Computed values

When SiGe alloy (Ge content: 27%, Al concentration: 10^20.2/cm³, growth: 600 °C in 10^−1 bar hydrogen, post-growth anneal: 300 °C) is calculated with HSE (25% exact exchange in Si, 33% in Ge) defect energies in mass action (remark: in holes, at the solubility limit), the log10 of the maximum achievable doping in cm⁻³ is 18.77. We ran VASP (PBEsol with hybrid band edges) on GaAs grown in a hydrogen ambient (10^−1 bar, 475 °C, anion share 0.7) with Be at a doping level of 10^19.08 cm⁻³ and given a post-growth anneal at 475 °C and found that its log₁₀ of the hole density in cm⁻³ is 19.08, its thermal ionisation energy of the acceptor is 0.0202 eV, its log10 of the number of compensating elementary charges per cm³ is 15.48 and its supersaturation Δμ is -0.128 eV. When the monoclinic CuAuO₃ (1 1 1̄) surface (space group Cc) is calculated with r²SCAN+rVV10 (remark: may be polar), the E_surf is 1.17 J m-2. We ran r²SCAN+rVV10 on the orthorhombic CuAcO₂ (0 1 1) surface (space group Pnma) and found that its E_surf is 0.80 J m-2. When the (112) surface of ZrVP (space group Pnma) is calculated with DFT (r2SCAN), the E_surf is 2.20 J m-2. When the monoclinic SnTeO₅ (1 0 0) surface (space group P2₁/c) is calculated with r²SCAN+rVV10, the E_vac − E_VBM (semilocal DFT) is 8.07 eV and the χ (semilocal DFT) is 6.78 eV. Experimentally, HfSiO4 (I41/a) has a density of 7.76 g/cm³ (scheelite type). We ran DFT (r2SCAN) on scheelite-type HfSiO₄ and found that its density is 7.71 g/cm³ and its cohesive energy of the solid is 7.11 eV per atom. We ran r²SCAN+rVV10 on hexagonal K₂PtPb (space group P6₃/mmc) and found that its density is 6.92 g/cm³, its cohesive energy of the solid is 2.95 eV per atom and its total density of states (TDOS) at EF is 0.69 per eV per atom. We ran DFT (r2SCAN) on ThPa9 (space group P4/nmm) and found that its volume is 25.2 Å³/atom. We ran r²SCAN+rVV10 on tetragonal PbBi₂Nb₂O₉ and found that its E_form is -2.19 eV per atom. When the (10-17) surface of TlZrTe2 (space group R-3m) is calculated with r²SCAN+rVV10 (remark: perhaps lowered by a distortion), the E_surf is 0.37 J m-2. When the Hf₂CS MAX phase (0001) surface (space group P6₃/mmc) is calculated with r²SCAN+rVV10, the E_surf is 1.91 J m-2.